Simulation summary

Q: What does r2SCAN+rVV10 give for a surface Ru atom (bonded to 9 Ru, and to Cl of the adsorbate; level with the adsorbate-free surface's top heavy atom; one of 4 alike) beside intact adsorbed TaCl5 on bare Ru(0001) (coverage 0.99 per nm²)?
A: The minimum bond distance r_min(Ru–Ru) is 2.57 Å, the maximum Ru–Ru bond length is 2.74 Å and the r(Ru_surf–Cl_ads) is 2.58 Å.